Computed values

| Crystal | Case | Theory | Remark | Transition level above valence band of 4H-SiC (+1/0) [eV] | Transition level above valence band of 4H-SiC (0/-1) [eV] | Transition level above valence band of 4H-SiC (-1/-2) [eV] |
|---|---|---|---|---|---|---|
| a Si dangling bond (backed by two C and one N) with B in place of the Si near the interface of nitrided SiO2 on 4H-SiC(11-20) | 0.7 Å into the 4H-SiC from interface 2 | r2SCAN meta-GGA | one site in one model; one charge is only metastable; the same calculation in HSE06 missed its lab check | -1.10 | 2.91 | 3.40 |